{"formula": "beta-F2Pb", "xc": "hybrid DFT (HSE06)", "computed band gap [eV]": 5.75, "measured": "band gap 5.0 eV (cubic)"}
{"formula": "SiC", "sg": "P-6m2", "case": "ε_biax = -1.5% in the (0001) plane, all other strains zero", "xc": "DFT (LDA)", "lowest optical phonon at the zone centre (negative if imaginary) [cm⁻¹]": 71.63}
{"formula": "AlBN2", "sg": "P3m1", "xc": "GLLB-SC", "computed band gap [eV]": 6.83}
{"formula": "SrBa3Cl8", "sg": "Pm-3m", "xc": "DFT-PBEsol", "static dielectric constant": 7.8}